Computed values

* single gas-phase pair of neutral Na and Si atoms, lowest-energy electronic solution found, vs. two non-interacting atoms: scalar-relativistic LDA (remark: not checked against measurements) energy relative to the separated atoms at R = 0.1 Å 11437.5 eV, energy relative to the separated atoms at R = 0.125 Å 8028.9 eV, energy relative to the separated atoms at R = 0.15 Å 5929.7 eV, energy relative to the separated atoms at R = 0.2 Å 3523.3 eV, energy relative to the separated atoms at R = 0.25 Å 2225.5 eV, energy relative to the separated atoms at R = 0.3 Å 1472.2 eV
* an isolated pair of neutral As and Br atoms, lowest electronic state found, relative to the separate atoms: scalar-relativistic PBE0 (remark: not checked against measurements) energy relative to the separated atoms at R = 0.25 Å 11666.2 eV, energy relative to the separated atoms at R = 0.3 Å 7518.5 eV, energy relative to the separated atoms at R = 0.35 Å 5022.0 eV, energy relative to the separated atoms at R = 0.4 Å 3513.5 eV, energy relative to the separated atoms at R = 0.45 Å 2506.8 eV, energy relative to the separated atoms at R = 0.5 Å 1830.5 eV
* single gas-phase pair of neutral Rh and Hf atoms, lowest-energy electronic solution found, vs. two non-interacting atoms: scalar-relativistic Hartree-Fock (remark: not checked against measurements; lacks spin-orbit coupling, which matters here) energy relative to the separated atoms at R = 1.1 Å 131.8 eV, energy relative to the separated atoms at R = 1.2 Å 79.89 eV, energy relative to the separated atoms at R = 1.3 Å 48.23 eV, energy relative to the separated atoms at R = 1.4 Å 28.82 eV, energy relative to the separated atoms at R = 1.5 Å 16.72 eV, energy relative to the separated atoms at R = 1.6 Å 9.419 eV
* pair of neutral Cd atoms in vacuum, lowest-energy electronic solution found, vs. two non-interacting atoms: scalar-relativistic ωB97M-V (remark: not checked against measurements) energy relative to the separated atoms at R = 0.8 Å 644.8 eV, energy relative to the separated atoms at R = 0.9 Å 408.0 eV, energy relative to the separated atoms at R = 1 Å 264.9 eV, energy relative to the separated atoms at R = 1.1 Å 174.9 eV, energy relative to the separated atoms at R = 1.2 Å 116.7 eV, energy relative to the separated atoms at R = 1.3 Å 77.39 eV
* single gas-phase pair of neutral Zn and Tc atoms, lowest-energy electronic solution found, vs. two non-interacting atoms: scalar-relativistic PBE0 (remark: not checked against measurements) energy relative to the separated atoms at R = 0.3 Å 8196.7 eV, energy relative to the separated atoms at R = 0.35 Å 5514.8 eV, energy relative to the separated atoms at R = 0.4 Å 3814.6 eV, energy relative to the separated atoms at R = 0.45 Å 2728.6 eV, energy relative to the separated atoms at R = 0.5 Å 2009.9 eV, energy relative to the separated atoms at R = 0.6 Å 1061.4 eV
* single gas-phase pair of neutral Be and Re atoms, lowest-energy electronic solution found, vs. two non-interacting atoms: scalar-relativistic r2SCAN (remark: not checked against measurements; lacks spin-orbit coupling, which matters here) energy relative to the separated atoms at R = 1.3 Å 8.728 eV, energy relative to the separated atoms at R = 1.4 Å 5.182 eV, energy relative to the separated atoms at R = 1.5 Å 2.772 eV, energy relative to the separated atoms at R = 1.6 Å 1.158 eV, energy relative to the separated atoms at R = 1.8 Å -0.466 eV, energy relative to the separated atoms at R = 2 Å -0.994 eV
* an isolated pair of neutral Te and Hf atoms, lowest electronic state found, relative to the separate atoms: scalar-relativistic LDA (remark: not checked against measurements; lacks spin-orbit coupling, which matters here) energy relative to the separated atoms at R = 1.1 Å 185.1 eV, energy relative to the separated atoms at R = 1.2 Å 121.5 eV, energy relative to the separated atoms at R = 1.3 Å 79.73 eV, energy relative to the separated atoms at R = 1.4 Å 52.55 eV, energy relative to the separated atoms at R = 1.5 Å 34.69 eV, energy relative to the separated atoms at R = 1.6 Å 21.98 eV
* single gas-phase pair of neutral Co and Sr atoms, lowest-energy electronic solution found, vs. two non-interacting atoms: scalar-relativistic PBE0 (remark: not checked against measurements) energy relative to the separated atoms at R = 0.25 Å 10452.6 eV, energy relative to the separated atoms at R = 0.3 Å 6887.7 eV, energy relative to the separated atoms at R = 0.35 Å 4561.6 eV, energy relative to the separated atoms at R = 0.4 Å 3156.6 eV, energy relative to the separated atoms at R = 0.45 Å 2268.4 eV, energy relative to the separated atoms at R = 0.5 Å 1657.0 eV
* single gas-phase pair of neutral Cs and Os atoms, lowest-energy electronic solution found, vs. two non-interacting atoms: scalar-relativistic CCSD(T) (remark: not checked against measurements; less sure, as one determinant describes the pair poorly) energy relative to the separated atoms at R = 1 Å 335.6 eV
* single gas-phase pair of neutral Al and Zn atoms, lowest-energy electronic solution found, vs. two non-interacting atoms: scalar-relativistic LDA (remark: not checked against measurements) energy relative to the separated atoms at R = 0.2 Å 7436.0 eV, energy relative to the separated atoms at R = 0.25 Å 4704.6 eV, energy relative to the separated atoms at R = 0.3 Å 3072.7 eV, energy relative to the separated atoms at R = 0.35 Å 2080.6 eV, energy relative to the separated atoms at R = 0.4 Å 1449.6 eV, energy relative to the separated atoms at R = 0.45 Å 1038.2 eV
* an isolated pair of neutral He and Zr atoms, lowest electronic state found, relative to the separate atoms: scalar-relativistic LDA (remark: not checked against measurements) energy relative to the separated atoms at R = 0.07 Å 9536.0 eV, energy relative to the separated atoms at R = 0.1 Å 5577.9 eV, energy relative to the separated atoms at R = 0.125 Å 3868.3 eV, energy relative to the separated atoms at R = 0.15 Å 2803.8 eV, energy relative to the separated atoms at R = 0.2 Å 1625.2 eV, energy relative to the separated atoms at R = 0.25 Å 1045.6 eV
* single gas-phase pair of neutral B and Ni atoms, lowest-energy electronic solution found, vs. two non-interacting atoms: scalar-relativistic ωB97M-V (remark: not checked against measurements) energy relative to the separated atoms at R = 1.4 Å -1.542 eV
* single gas-phase pair of neutral Zn and Ba atoms, lowest-energy electronic solution found, vs. two non-interacting atoms: scalar-relativistic LDA (remark: not checked against measurements) energy relative to the separated atoms at R = 1.3 Å 49.71 eV, energy relative to the separated atoms at R = 1.4 Å 33.91 eV, energy relative to the separated atoms at R = 1.5 Å 23.34 eV, energy relative to the separated atoms at R = 1.6 Å 16.21 eV, energy relative to the separated atoms at R = 1.8 Å 8.083 eV, energy relative to the separated atoms at R = 2 Å 4.200 eV
* single gas-phase pair of neutral V and Pt atoms, lowest-energy electronic solution found, vs. two non-interacting atoms: scalar-relativistic ωB97M-V (remark: not checked against measurements; lacks spin-orbit coupling, which matters here) energy relative to the separated atoms at R = 1 Å 143.2 eV, energy relative to the separated atoms at R = 1.1 Å 86.73 eV, energy relative to the separated atoms at R = 1.2 Å 52.06 eV, energy relative to the separated atoms at R = 1.3 Å 30.40 eV, energy relative to the separated atoms at R = 1.4 Å 17.02 eV, energy relative to the separated atoms at R = 1.5 Å 8.826 eV
* single gas-phase pair of neutral B and Ga atoms, lowest-energy electronic solution found, vs. two non-interacting atoms: scalar-relativistic PBE0 (remark: not checked against measurements) energy relative to the separated atoms at R = 1.4 Å 3.523 eV, energy relative to the separated atoms at R = 1.5 Å 1.286 eV, energy relative to the separated atoms at R = 1.6 Å -0.169 eV, energy relative to the separated atoms at R = 1.8 Å -1.593 eV
* single gas-phase pair of neutral Mn and Mo atoms, lowest-energy electronic solution found, vs. two non-interacting atoms: scalar-relativistic CCSD(T) (remark: not checked against measurements) energy relative to the separated atoms at R = 1.3 Å 17.39 eV, energy relative to the separated atoms at R = 1.4 Å 8.798 eV, energy relative to the separated atoms at R = 1.5 Å 4.129 eV, energy relative to the separated atoms at R = 1.8 Å 0.837 eV, energy relative to the separated atoms at R = 2 Å 0.263 eV, energy relative to the separated atoms at R = 2.2 Å -0.115 eV